First-principles data

With DFT (PBEsol), we obtain for UPd2Ge2 (I4/mmm) an isotropic aggregate VS of 1.950 km s⁻¹ and a Debye temperature from elastic wave velocities of 251.8 K.

Calculations on PbMgSe2 (P4/mmm) (P-1-type order, 67% pairs of dissimilar atoms) with PET-OMat-S (machine-learned potential) yield an isotropic aggregate VS of 2.190 km s⁻¹ and a Debye temperature from elastic wave velocities of 244.4 K.

Calculations on Zn3SSeTe (Imm2) with BLYP+D3(BJ) yield an isotropic aggregate VS of 2.142 km s⁻¹ and a Debye temperature from elastic wave velocities of 248.4 K.

Calculations on CsAlSe2 (C2/c) with r2SCAN meta-GGA yield an isotropic aggregate VS of 1.395 km s⁻¹ and a Debye temperature from elastic wave velocities of 141.9 K.

With DFT (PBEsol), we obtain for Mg4Co2NiZn (R-3m) an isotropic aggregate VS of 2.277 km s⁻¹ and a Debye temperature from elastic wave velocities of 316.2 K.

Calculations on Mn2Hf2CSi2 (I4/mmm) with DFT (PBEsol) yield an isotropic aggregate VS of 3.539 km s⁻¹ and a Debye temperature from elastic wave velocities of 493.6 K.

Calculations on Tl4HClBr2 (P2/m) with vdW-DF-C09 yield an isotropic aggregate VS of 1.020 km s⁻¹ and a Debye temperature from elastic wave velocities of 109.1 K.

Calculations on Co15AgSn4 (P4/mmm) with DFT (PBEsol) yield an isotropic aggregate VS of 2.682 km s⁻¹ and a Debye temperature from elastic wave velocities of 387.8 K.

With MACE-MPA-0 (machine-learned potential), we obtain for CaMgO4 (P-1) (P-1-type order, 58% pairs of dissimilar atoms) an isotropic aggregate VS of 3.773 km s⁻¹ and a Debye temperature from elastic wave velocities of 556.1 K.

Calculations on Cu2ZnGeSTe3 (Aem2) with PET-MAD-S 1.6 (machine-learned potential) yield an isotropic aggregate VS of 2.042 km s⁻¹ and a Debye temperature from elastic wave velocities of 232.8 K.

Calculations on In2AsP (Imma) with PET-OMAD-S (machine-learned potential) yield an isotropic aggregate VS of 2.197 km s⁻¹ and a Debye temperature from elastic wave velocities of 262.9 K.

With r2SCAN meta-GGA, we obtain for Al5BNP3As2 (Pm) an isotropic aggregate VS of 4.287 km s⁻¹ and a Debye temperature from elastic wave velocities of 543.9 K.

Calculations on NiMn2NbO6 (P1) with r2SCAN meta-GGA yield an isotropic aggregate VS of 3.454 km s⁻¹ and a Debye temperature from elastic wave velocities of 521.9 K.

With r2SCAN meta-GGA, we obtain for GaAl4N5 (Imm2) an isotropic aggregate VS of 5.771 km s⁻¹ and a Debye temperature from elastic wave velocities of 867.6 K.

Calculations on MgCdZnHgTe4 (Pmm2) with r2SCAN meta-GGA yield an isotropic aggregate VS of 1.665 km s⁻¹ and a Debye temperature from elastic wave velocities of 173.2 K.

Calculations on MnCu14Ge (P4/mmm) with DFT (PBEsol) yield an isotropic aggregate VS of 2.358 km s⁻¹ and a Debye temperature from elastic wave velocities of 348.1 K.

With DFT-LDA, we obtain for YSe (F-43m) an isotropic aggregate VS of 1.137 km s⁻¹ and a Debye temperature from elastic wave velocities of 123.1 K.

Calculations on Cr2Fe2PtNi3 (I4mm) with r2SCAN meta-GGA (remark: doubtful: it relaxed to a cell whose proportions differ from the given one's by over 8%) yield an isotropic aggregate VS of 2.986 km s⁻¹ and a Debye temperature from elastic wave velocities of 430.3 K.

Calculations on Ir4CuNi3 (P-1) with MACE-MPA-0 (machine-learned potential) yield an isotropic aggregate VS of 2.596 km s⁻¹ and a Debye temperature from elastic wave velocities of 368.4 K.

With r2SCAN meta-GGA, we obtain for AuSnSb (P3m1) an isotropic aggregate VS of 1.314 km s⁻¹ and a Debye temperature from elastic wave velocities of 150.7 K.

With HSE06 hybrid DFT, we obtain for Ba2HfO4 (I4/mmm) (P = 15 GPa) an isotropic aggregate VS of 2.937 km s⁻¹ and a Debye temperature from elastic wave velocities of 398.0 K.

Calculations on FeCo2InN (P4/mmm) with DFT (PBEsol) yield an isotropic aggregate VS of 3.227 km s⁻¹ and a Debye temperature from elastic wave velocities of 482.5 K.

Calculations on Al4NPAs2 (P-4m2) with DFT (PBEsol) yield an isotropic aggregate VS of 3.709 km s⁻¹ and a Debye temperature from elastic wave velocities of 466.7 K.

With DFT (PBEsol), we obtain for Mn2Co3Si (P63/mmc) (lattice fixed to that of Ti2Co3Si) an isotropic aggregate VS of 2.921 km s⁻¹ and a Debye temperature from elastic wave velocities of 425.9 K.